When ScRhGaAl₄ [P4/mmm, #123] is calculated with HSE06, the calculated VBM–CBM gap is 0.00 eV.
When TiVO₄ [C2/m, #12] is calculated with PBEsol (remark: doubtful: the gap is so narrow that the bands may be crossed or inverted), the calculated VBM–CBM gap is 0.03 eV.
When RuSe₄ [C2/m, #12] (under biaxial strain of +3% in the (001) plane) is calculated with OFR2, the calculated VBM–CBM gap is 0.00 eV.
We ran PBEsol on ordered Ga₀.₅Al₀.₅Te [I4/mcm, #140] (with the lattice vectors of GaAlSe₂) and found that its calculated VBM–CBM gap is 0.00 eV.
When InAl₅SbAs₅ [P3m1, #156] is calculated with HSE06, the calculated VBM–CBM gap is 1.28 eV.
When Ta₂MoMn [Fm3̄m, #225] is calculated with PBEsol, the calculated VBM–CBM gap is 0.00 eV.
We ran HISS on Sc₂CS [P4̄m2, #115] (remark: doubtful) and found that its calculated VBM–CBM gap is 0.45 eV.
When Mg₂AgO₆I [R3, #146] is calculated with PBEsol, the calculated VBM–CBM gap is 0.31 eV.
When Sb₂RuTiO₆ [C2/m, #12] is calculated with TPSS, the calculated VBM–CBM gap is 0.00 eV.
When WPt₂Se₄STe [Cm, #8] is calculated with HSE06, the calculated VBM–CBM gap is 0.00 eV.
We ran HISS on Ba6NiAu [P-31c] (+2.25% shear strain between [1-100] and [0001]) and found that its calculated VBM–CBM gap is 0.00 eV.
We ran MS-B86bl on BaYCu2Si2 [P-3m1] (on the lattice of BaYCu2Ge2) and found that its calculated VBM–CBM gap is 0.00 eV.